DFT results

We ran HSE06 + spin-orbit coupling on negative charge carriers (e⁻) in AsPSr₂Zn [Cmc2₁, no. 36] and found that its highest power factor over relaxation time (300 K) is 6.4 ×10¹⁰ W/(m K² s), its highest power factor over relaxation time (600 K) is 18 ×10¹⁰ W/(m K² s) and its highest power factor over relaxation time (900 K) is 31 ×10¹⁰ W/(m K² s). We ran HSE06 + spin-orbit coupling on holes in InSeF [C2/m] and found that its highest power factor over relaxation time (300 K) is 15 ×10¹⁰ W/(m K² s), its highest power factor over relaxation time (600 K) is 33 ×10¹⁰ W/(m K² s) and its highest power factor over relaxation time (900 K) is 44 ×10¹⁰ W/(m K² s). We ran HSE06 + spin-orbit coupling on holes in BaNb4O11 [P6322] and found that its highest power factor over relaxation time (300 K) is 14 ×10¹⁰ W/(m K² s), its highest power factor over relaxation time (600 K) is 22 ×10¹⁰ W/(m K² s) and its highest power factor over relaxation time (900 K) is 22 ×10¹⁰ W/(m K² s). We ran r2SCAN + spin-orbit coupling on valence-band holes in 2H-molybdenum diselenide (remark: The undoped crystal's own electrons and holes change the coefficient by 10 μV/K or more up to 10¹⁸ per cm³ at 900 K, and the second set's often at heavier doping and lower temperature too. Those values hang on the gap, and on giving electrons and holes the same relaxation time. r2SCAN usually makes a gap too narrow. HSE06 gives these bands a gap of 1.46 eV) and found that its highest power factor over relaxation time (with a coefficient of at least 100 microvolt per K, 300 K) is 4.4 ×10¹⁰ W/(m K² s) and its highest power factor over relaxation time (with a coefficient of at least 100 microvolt per K, 600 K) is 15 ×10¹⁰ W/(m K² s).